Computed values

compound & space group & system & functional & result & observed \\
\hline
Ba₃Bi₄Cu₂Mg₂ & P3̄m1 & +1% biaxial strain parallel to (0001) & HSE06 & calculated smallest direct gap 0.498 eV & - \\
Bi₄GeS₇ & Cm & - & r2SCANh & calculated smallest direct gap 1.415 eV & - \\
InKP₂S₇ & C2 & at a pressure of 1 GPa & evGW@r2SCAN & calculated smallest direct gap 4.123 eV & - \\
SnGeSc4S8 & R3m & on the lattice of SnGeSc4Se8 & LDA & calculated smallest direct gap 1.324 eV & - \\
matlockite-type BiBrO & - & -1.5% biaxial strain parallel to (001) & HSE06+D3 & calculated smallest direct gap 3.758 eV; median energy of the optical transitions 6.907 eV; energy relative to the unstrained cell 4.874 meV/atom; mean in-plane stress, positive in tension -2.389 GPa & unstrained BiBrO (P4/nmm): smallest direct gap 3.0 eV (293 K, optical absorption) \\
PdPtGe2S6 & Cm & - & HSE06 & calculated smallest direct gap 2.310 eV & - \\
SSe₅SnZr₂ & Cm & - & BEEF-vdW & calculated smallest direct gap 0.513 eV & - \\
wurtzite-stannite CdCu₂GeS₄ & - & -1.6% axial strain in the [001] direction & HSE06 & calculated smallest direct gap 1.811 eV; energy relative to the unstrained cell 1.550 meV/atom; uniaxial stress, positive in tension -1.816 GPa & unstrained CdCu2GeS4 (orthorhombic, Pmn21): band gap 2.05 eV \\
AsO₆SbSr & P312 & strained +3% in shear between [11̄00] and [0001] & DD-RSH-CAM & calculated smallest direct gap 6.984 eV; median energy of the optical transitions 13.93 eV & - \\
BaCuScSe₃ & Cmcm & [100] axis strained by +3%, remaining dimensions unchanged & r2SCAN & calculated smallest direct gap 1.200 eV & - \\
ordered MgTe₀.₂Se₀.₈ & Immm & under biaxial strain of +2% in the (100) plane, other dimensions fixed & PBEsol & calculated smallest direct gap 0.763 eV & - \\
SbNO & I212121 & -3% uniaxial strain along [001] & HLE17 & calculated smallest direct gap 2.030 eV & - \\
AlAs₄Ga₅Sb₂ & P3m1 & - & HSE06 & calculated smallest direct gap 0.367 eV & - \\
AlIn₂P₃ & Cm & - & HSE06@PBE & calculated smallest direct gap 2.178 eV & - \\
C3S8 & P-1 & at 1.5 GPa & HSE06+D3(BJ) & calculated smallest direct gap 2.420 eV & - \\
Bi₃O₂S₃ & I4/mmm & at a pressure of 4 GPa & evGW@r2SCAN & calculated smallest direct gap 0.676 eV & - \\